At the r2SCAN level, CuScSe$_2$ in P2$_1$/c, monoclinic shows a valence-band separation E$_{v1}$ − E$_{v2}$ of 0.00 eV.

At the r²SCAN+rVV10 level, C$_{30}$H$_{32}$N$_6$O$_2$ in P-1, triclinic shows a minimum C–H interatomic distance of 1.08 Å, a smallest nitrogen–nitrogen separation d$_{min}$ of 1.30 Å, a minimum C–N interatomic distance of 1.35 Å, a minimum C–O interatomic distance of 1.35 Å and a smallest carbon–carbon separation d$_{min}$ of 1.38 Å.

At the r2SCAN level, BaPdO2 in P4/mmm shows a Bader volume averaged over Ba sites of 22.1 Å³, a Bader volume averaged over Pd sites of 17.3 Å³ and a Bader volume averaged over O sites of 12.1 Å³.

According to r²SCAN+rVV10, C$_{10}$H$_{10}$Cl$_2$N$_2$OS in P-1, triclinic has a minimum H–N interatomic distance of 1.03 Å, a minimum C–H interatomic distance of 1.08 Å, a minimum C–O interatomic distance of 1.23 Å, a minimum C–N interatomic distance of 1.34 Å, a smallest carbon–carbon separation d$_{min}$ of 1.38 Å and a minimum C–S interatomic distance of 1.67 Å.

At the r2SCAN level, ScPt$_3$Si$_2$ in C2/m, monoclinic shows a N(E$_F$) including spin-orbit coupling of 0.40 per eV per atom and a cohesive energy including spin-orbit coupling of 5.78 eV/atom.

According to r2SCAN, RhPt$_9$Al$_2$ in P4/mmm, tetragonal has a number of electrons in occupied 4d states per Rh atom of 8.1, a Rh 4d-band center vs. E$_F$ (occupied states) of -2.77 eV, a number of electrons in occupied 5d states per Pt atom of 8.9, a Pt 5d-band center vs. E$_F$ (occupied states) of -3.68 eV, a number of electrons in occupied 3p states per Al atom of 2.1 and an Al 3p-band center vs. E$_F$ (occupied states) of -5.16 eV.

At the r²SCAN+rVV10 level, EuAg$_2$GeSe$_4$ in I222, orthorhombic shows a heat of formation of -0.76 eV/atom.

According to r2SCAN, SrPtGe in P2$_1$3, cubic has a Bader volume averaged over Sr sites of 20.1 Å³, a Bader volume averaged over Pt sites of 30.7 Å³ and a Bader volume averaged over Ge sites of 22.0 Å³.

According to r2SCAN, Co$_2$FeGe in P4/mmm, tetragonal has a wavelength of the reflectance dip of 420 nm and a R at the reflectance dip of 50 %.

At the r2SCAN level, wurtzite-stannite Cu$_2$HgSiS$_4$ shows an incompressibility of 80 GPa.

At the r2SCAN level, CoRh$_4$CuGa$_2$ in P4/mmm, tetragonal shows an ε$_2$^inter(0.5 eV) of 40, an ε$_2$^inter(0.75 eV) of 30, an ε$_2$^inter(1 eV) of 28, an ε$_2$^inter(1.25 eV) of 29, an ε$_2$^inter(1.5 eV) of 31 and an ε$_2$^inter(2 eV) of 25.

At the r2SCAN level, Nb$_2$V$_3$Mo in R-3m, rhombohedral shows an intraband plasma frequency of 3.24 eV, an rms electron group velocity at E$_F$ of 3.77 ×10⁵ m/s, a product of electrical resistivity ρ and carrier mean free path λ of 20.3 ×10⁻¹⁶ Ω m², a lowest Drude plasma frequency of 2.94 eV, a ħω_p (max) of 3.78 eV and a figure of merit ρλ along the optimal transport axis of 16.8 ×10⁻¹⁶ Ω m².

At the r2SCAN level, HfTiPd2Sn2 in Pm shows a band gap E$_g$ neglecting spin-orbit coupling (r2SCAN) of 0.52 eV.

According to r2SCAN, BaIrAuGa$_2$ in P4/mmm, tetragonal has a R at λ = 450 nm of 44 %, a R at λ = 550 nm of 40 %, a R at λ = 633 nm of 40 % and a R at λ = 650 nm of 40 %.

At the r2SCAN level, ThMgZn in P-62m shows an absorption cross section per unit volume of a small sphere in water from 400 to 700 nm of 16 μm²/μm³ and an absorption cross section per unit volume of a small sphere in water from 700 to 1350 nm of 2.9 μm²/μm³.

According to r²SCAN shifted to the HSE06 gap, thallium magnesium uranium sulfide (Tl₃Mg₂US₆) in C2/m has a computed blueshift of the absorption onset from the bandgap of 0.61 eV, a direct absorption edge (α = 10 μm⁻¹) of 3.05 eV, an absorption coefficient at 589 nm from direct transitions of 0.00 per μm and an ideal solar conversion efficiency of a 0.5 micron thick PV cell without phonon-assisted absorption of 7.7 %.

At the r2SCAN level, Sr$_2$Cu$_3$ZnAs$_4$ in P-4m2, tetragonal shows an average volume per atom of 19.1 Å^3/atom.

According to r²SCAN+rVV10, Sn2TeS in R-3m has a heat of formation of -0.33 eV/atom.

According to r2SCAN, ordered IrGa$_{0.5}$Al$_{1.5}$ in Pmc2$_1$, orthorhombic has an absorption cross section per unit volume of a small sphere in water from 400 to 700 nm of 11 μm²/μm³ and an absorption cross section per unit volume of a small sphere in water from 700 to 1350 nm of 5.8 μm²/μm³.

At the r2SCAN level, Mg$_3$Ru$_3$Ga$_2$B in P-62m, hexagonal shows an ε$_2$^inter(3 eV) of 16 and an ε$_2$^inter(5 eV) of 7.6.

At the HSE06 level, Li3Mg5PbBi3 in R3m shows a computed smallest direct gap of 0.65 eV, a computed band-gap energy (incl. SOC) of 0.15 eV and a computed direct gap E$_g$,dir with spin-orbit coupling included of 0.15 eV.

According to r2SCAN, CrON in C2/m, monoclinic has a magnitude of C$_Q$(O) of 1.75 MHz, an O NQR frequency ν$_{NQR}$ (highest line) of 0.473 MHz, a principal component of the electric field gradient at the nitrogen site of 5.42 ×10²¹ V/m², a nitrogen electric field gradient (EFG) asymmetry parameter of 0.13, a magnitude of C$_Q$(N) of 2.68 MHz and a N NQR frequency ν$_{NQR}$ (highest line) of 2.10 MHz.

According to r²SCAN+rVV10, C$_{24}$H$_{12}$I$_4$N$_2$ in P-1, triclinic has a principal component of the electric field gradient at the nitrogen site of -8.77 ×10²¹ V/m², a nitrogen electric field gradient (EFG) asymmetry parameter of 0.27, a magnitude of C$_Q$(N) of 4.33 MHz and a N NQR frequency ν$_{NQR}$ (highest line) of 3.55 MHz.

According to HSE06, LiBaTiF6 in C2/c has a computed energy gap of 3.35 eV.